Computed values

r2SCAN gives the O interstitial (O<sub>i</sub>) in Cr<sub>5</sub>N<sub>6</sub> (space group P6<sub>3</sub>/mcm) a binding energy (BE) of one additional O atom of -0.99 eV, a volume occupied by a single inserted O atom of 9.0 Å^3 and a Δμ<sub>tot</sub> of the cell upon incorporation of a single O atom of 0.00 μ_B.